Computed values

Crystal & Space group & Theory & Result \\
\hline
SrMn2Cl6 & P-31m & r2SCAN+U+rVV10 & conduction-band effective mass parallel to the ab plane 3.1 m0 \\
KPb2CeSe4 & P2/m & r2SCAN+rVV10 & electron m* (∥ b) 3.7 m0; electron effective mass at 20° from the c axis 25 m0; m$_n$* at 20° to the bc-plane normal 27 m0 \\
rhombohedral Ba$_3$CeScS$_6$ & R$\bar{3}$c, No. 167 & r2SCAN+rVV10 & conduction-band effective mass parallel to the ab plane 6.7 m0; effective electron mass in the c direction 0.96 m0 \\
monoclinic C$_{15}$H$_{15}$BrO$_3$ & P2$_1$, No. 4 & r2SCAN+rVV10 & electron m* (∥ b) 3.8 m0; electron effective mass along [100] 19 m0 \\
Cs2Ag2MnCl6 & C2/m & r2SCAN+U+rVV10 & electron m* (∥ b) 0.37 m0; electron effective mass along [100] 0.43 m0; out-of-plane (⊥ ab) electron effective mass m* 0.51 m0 \\
orthorhombic Bi$_2$TeO$_6$ & Cmce, No. 64 & r2SCAN & electron effective mass along [100] 0.49 m0; effective electron mass in the c direction 0.52 m0; electron m* (∥ b) 0.53 m0 \\
tetragonal Li$_2$GaAlTe$_4$ & I$\bar{4}$, No. 82 & r2SCAN+rVV10 & conduction-band effective mass parallel to the ab plane 0.61 m0; effective electron mass in the c direction 0.46 m0 \\
triclinic Ag$_2$Cr$_2$O$_7$ & P$\bar{1}$, No. 2 & r2SCAN & electron effective mass along a direction 19° from [11$\bar{1}$] 3.7 m0; electron effective mass along a direction 16° from [101] 4.0 m0; electron effective mass along a direction 15° from [1$\bar{1}$$\bar{1}$] 7.1 m0 \\